{"compound": "AgCa2GaSe4", "space_group": "I-42m", "method": "PET-OMat-S+D3(BJ) (machine-learned potential)", "second-order elastic constant C11 [GPa]": 46.36, "second-order elastic constant C12 [GPa]": 41.51, "second-order elastic constant C13 [GPa]": 39.27, "second-order elastic constant C33 [GPa]": 50.83, "second-order elastic constant C44 [GPa]": -2.17}